Calculated properties

According to rev-vdW-DF2//r2SCAN+rVV10, the reaction O-H* + HfCl4 → O-HfCl3* + HCl at a full inhibitor layer of bis(dimethylamino)dimethylsilane (bound by SiMe2(NMe2)2 + H* → SiC4H12N* + C2H7N; 3.1 per nm²) on a-Ta2O5 (4.7 OH/nm²) (A = 1.27 nm² per cell) (remark: not checked against measurements; an unconfirmed saddle; one patch of a glass that a learned potential made; the slab has a lower form) has a transition-state energy (relative to the separated reactants) of 1.19 eV, an activation barrier (from the adsorbed state) of 1.58 eV and a shift of the transition-state energy by the inhibitor (inhibited less uninhibited surface, each at its best site) of 2.32 eV.

According to r2SCAN+rVV10, the reaction [CO2]H* + RuO4 → [CO2]ORuO2(OH)* at a full inhibitor layer of HCOOH (bound by HCOOH → CHO2* + ½ H2; 6.7 per nm²) on clean (111) surface of copper (A = 1.48 nm² per cell) (remark: not checked against measurements) has a transition-state energy (relative to the separated reactants) of -0.35 eV, an activation barrier (from the adsorbed state) of 1.24 eV and a reaction energy (from the separated reactants to the adsorbed products) of -1.93 eV.

At the rev-vdW-DF2//r2SCAN+rVV10 level, the reaction N-H* + HfCp(NMe2)3 → N-Hf(C5H5)(NMe2)2* + HNMe2 (HfCp(NMe2)3 = (cyclopentadienyl)tris(dimethylamido)hafnium) at a full inhibitor layer of trichloro(propyl)silane (bound by Si(nPr)Cl3 + H* → SiC3H7Cl2* + HCl; 2.6 per nm²), less one molecule per cell, on amorphous Si3N4 with 4.3 NH2 and 4.3 NH per 100 Å² of surface (A = 1.16 nm² per cell) (remark: not checked against measurements; its edge-sharing tetrahedra may be unusually reactive; one patch of a glass that a learned potential made; the slab has a lower form) shows a transition-state energy (relative to the separated reactants) of 1.27 eV, an activation barrier (from the adsorbed state) of 1.93 eV, a shift of the transition-state energy by the inhibitor (inhibited less uninhibited surface, each at its best site) of 1.57 eV, a reaction energy (from the separated reactants to the adsorbed products) of 1.28 eV and a reaction energy (from the separated reactants to the separated products) of 0.73 eV.

At the r2SCAN+rVV10 level, the reaction [C4H9S]* + Ru(EtCp)2 → EtCp* + [C4H9S]Ru(EtCp) (Ru(EtCp)2 = bis(ethylcyclopentadienyl)ruthenium) at a full inhibitor layer of butanethiol (bound by BuSH + OH* → C4H9S* + H2O; 5.2 per nm²) on a-InGaZnO4 (6.9 OH/nm²) (A = 1.16 nm² per cell) (remark: not checked against measurements; from a constrained structure, not a true saddle; one patch of a glass that a learned potential made; the slab has a lower form) shows a transition-state energy (relative to the separated reactants) of 2.78 eV and an activation barrier (from the adsorbed state) of 3.48 eV.